Computed values

V_O–N complex near the a-Al2O3/a-InGaZn4O7 interface, z = 6.4 Å into amorphous InGaZn4O7, with z = 0 at interface 1
functional: TASK
remark: one site in one model; a metastable level in HSE06; the glass itself may hold the carrier; the same calculation in HSE06 missed its lab check
(0/-1) charge transition level above the VBM of amorphous InGaZn4O7: 0.18 eV

near-interface N_O in an a-HfO2/a-InGaZn4O7 stack, z = 0.5 Å into amorphous InGaZn4O7, with z = 0 at interface 1
functional: HSE
remark: one site in one model; the glass itself may hold the carrier; its depth differs with its charge; this method missed its lab check
(+2/+1) charge transition level above the VBM of amorphous InGaZn4O7: 1.56 eV